Formula & Space group & System & Method & Result \\
\hline
CaLiGa$_3$ & I$\bar{4}$m2, #119 & -4.5% uniaxial deformation along [100] & DFT-LDA & electronic DOS in a window of about ±0.2 eV centered on the Fermi energy 0.361 states/eV per atom; E$_{strained}$ − E$_{unstrained}$ 8.940 meV per atom; tension-positive uniaxial stress -3.001 GPa \\
V$_2$ZrS$_4$Te$_2$ & P$\bar{3}$m1, #164 & - & PBEsol+SOC & electronic DOS in a window of about ±0.2 eV centered on the Fermi energy 0.551 states/eV per atom; largest local magnetic moment (spin contribution) 1.229 μB; maximum absolute local orbital moment 0.016 μB \\
Zr$_5$IrIn$_4$ & P4/mmm, #123 & - & MS0 & electronic DOS in a window of about ±0.2 eV centered on the Fermi energy 0.655 states/eV per atom \\
IrCo$_2$Cu$_2$Al & Imm2, #44 & under 12 GPa pressure & v2-sregTM & electronic DOS in a window of about ±0.2 eV centered on the Fermi energy 0.755 states/eV per atom; spin polarisation near the Fermi level -32.12 %; largest local magnetic moment (spin contribution) 1.412 μB \\